Simulation summary

With GGA-PBEsol, we obtain for ordered Ta0.5Nb0.5W (P2/m) (-2% equibiaxial strain in (001)) a DOS near EF (about ±0.2 eV) of 0.641 states/eV per atom, a strain energy of 13.55 meV per atom and a mean in-plane normal stress in the tension-positive convention of -6.682 GPa. Experimentally, Rb2WCl6 (Fm-3m) has a = 10 Å (K2PtCl6 type, X-ray powder diffraction). Calculations on K2PtCl6-type Rb2WCl6 with GGA-PBEsol yield a cell parameter a of 9.853 Å, a crystal density of 3.940 g/cc and a mean nearest-neighbour distance of 2.610 Å. Calculations on AgIn2Bi (P4/mmm) with DFT-LDA yield a crystal density of 9.692 g/cc, a mean nearest-neighbour distance of 3.033 Å, a cell parameter a of 3.298 Å, a cell length c of 8.607 Å and a mean bond length between the Bi site and its 10 nearest neighbours of 3.373 Å. Calculations on Ca2SrP2O8 (R-3m) (+3.6% axial strain along [0001] at fixed cross-section) with r²SCAN yield a mh* (harmonic average over directions) of 2.095 mₑ, a strain energy of 8.773 meV per atom and a uniaxial stress σ (positive in tension) of 6.738 GPa. Calculations on La3Pb7 (Cmmm) with r2SCAN+rVV10 yield a DOS near EF (about ±0.2 eV) of 0.526 states/eV per atom. Calculations on ScInAl4N6 (Cm) (-0.75% equibiaxial strain in (010)) with GGA-PBEsol yield a cell parameter a of 5.589 Å, a cell parameter along the b axis of 9.855 Å, a cell length c of 5.074 Å, a crystal density of 4.180 g/cc, a mean nearest-neighbour distance of 1.928 Å and a shortest N–neighbor distance in the first coordination shell of 1.882 Å. With DFT-LDA, we obtain for CrMn5GaGe (Amm2) (remark: doubtful) a total magnetic moment per atom of 0.6 μB per atom. With GGA-PBE, we obtain for ordered Mg0.5Zn0.5SiO3 (R3) a CBM effective mass of 0.39 mₑ.